Simulation summary

hexagonal La2O3 in P-3m1, Al on La's site next to interstitial H, charge -1, Cs symmetry, atom: the defect's Al, with 4 O as neighbours by r2SCAN => Einstein wavenumber ν̃_E in the stiffest direction with the remaining atoms held fixed 519 cm-1, ν̃_E (intermediate-stiffness axis, all other atoms fixed) 515 cm-1, ν̃_E (softest axis, all other atoms fixed) 445 cm-1
wurtzite GaN in P6_3mc, pair made of a Ga vacancy and a S dopant on a N site, charge -1, C1 but nearly Cs symmetry, atom: the defect's S, with 3 Ga as neighbours by r2SCAN => Einstein wavenumber ν̃_E in the stiffest direction with the remaining atoms held fixed 369 cm-1, ν̃_E (intermediate-stiffness axis, all other atoms fixed) 350 cm-1, ν̃_E (softest axis, all other atoms fixed) 281 cm-1
α-Ge, pair made of a substitutional S impurity and a substitutional Bi impurity, at the measured lattice, charge +1, C3v symmetry, atom: the defect's S, with 3 Ge as neighbours by PBEsol => largest wavenumber from the one-atom partial Hessian (rest of the 64-site supercell frozen, one k-point) 252 cm-1
4H-SiC in P63mc, B on C's site next to Cl on C's site, 4H polytype, charge -1, C1 symmetry, atom: the defect's B, with 4 Si as neighbours by r2SCAN => Einstein wavenumber ν̃_E in the stiffest direction with the remaining atoms held fixed 879 cm-1, ν̃_E (intermediate-stiffness axis, all other atoms fixed) 822 cm-1, ν̃_E (softest axis, all other atoms fixed) 761 cm-1
quartz (SiO2) in P3_221, pair made of an interstitial F atom and a S dopant on an O site, charge +1, C1 symmetry, atom: the defect's F, with 1 S, 7 O and 4 Si as neighbours by PBEsol at r²SCAN's lattice => Einstein wavenumber ν̃_E in the stiffest direction with the remaining atoms held fixed 637 cm-1
HfZrO4 in Pc, N on O's site next to Ta on Hf's site, polar orthorhombic phase, Hf and Zr in alternate (001) planes, charge -2, at a 4-fold site of O, C1 symmetry, atom: the defect's N, with 1 Ta, 2 Zr, 1 Hf and 4 O as neighbours by HSE06 at r²SCAN's lattice => Einstein wavenumber ν̃_E in the stiffest direction with the remaining atoms held fixed 701 cm-1
o-HfO2 in Pca2_1, pair made of an O vacancy and a Si dopant on a Hf site, charge 0, at a 3-fold site of O, C1 symmetry, atom: the defect's Si, with 3 O as neighbours by HSE06 at r²SCAN's lattice => Einstein wavenumber ν̃_E in the stiffest direction with the remaining atoms held fixed 456 cm-1
m-ZrO2, pair made of a Sc dopant on a Zr site and a N dopant on an O site, charge +4, at a 3-fold site of O, C1 symmetry, atom: the defect's N, with 3 O, 1 Sc and 2 Zr as neighbours by r2SCAN (remark: the structure may be metastable in r2SCAN) => Einstein wavenumber ν̃_E in the stiffest direction with the remaining atoms held fixed 852 cm-1, ν̃_E (intermediate-stiffness axis, all other atoms fixed) 741 cm-1, ν̃_E (softest axis, all other atoms fixed) 624 cm-1
wurtzite AlN in P6_3mc, pair made of a Hf dopant on an Al site and a B dopant on an Al site, charge +1, C1 symmetry, atom: the defect's B, with 4 N as neighbours by r2SCAN => Einstein wavenumber ν̃_E in the stiffest direction with the remaining atoms held fixed 650 cm-1, ν̃_E (intermediate-stiffness axis, all other atoms fixed) 615 cm-1, ν̃_E (softest axis, all other atoms fixed) 577 cm-1
2H-MoS2, pair made of a W dopant on a Mo site and a C dopant on a S site, 2H polytype, at the measured lattice, charge 0, Cs symmetry, atom: the defect's C, with 1 W and 2 Mo as neighbours by r2SCAN => Einstein wavenumber ν̃_E in the stiffest direction with the remaining atoms held fixed 636 cm-1, ν̃_E (intermediate-stiffness axis, all other atoms fixed) 598 cm-1, ν̃_E (softest axis, all other atoms fixed) 576 cm-1
cubic Y2O3, Al dopant on an Y site, charge +1, C1 but nearly C2 symmetry, atom: the defect's Al, with 4 O as neighbours by r2SCAN => Einstein wavenumber ν̃_E in the stiffest direction with the remaining atoms held fixed 438 cm-1, ν̃_E (intermediate-stiffness axis, all other atoms fixed) 405 cm-1, ν̃_E (softest axis, all other atoms fixed) 395 cm-1